bare alpha-Al2O3 (0001), surface Al atom (bonded to 3 O, and to C of the adsorbate; 0.6 Å above the adsorbate-free surface's top heavy atom; one of 2 alike) beside reacted AlEt3 (split into C2H5Al (on O) and 2 × C2H5 (on Al)), adsorbed at an areal density of 0.73/nm²
functional: HSE06 ΔSCF on r2SCAN+rVV10 geometries
remark: its lab check passed, but had no case like this; other products may be lower
Al 2p3/2 relative binding energy (substrate line set to zero): -1.19 eV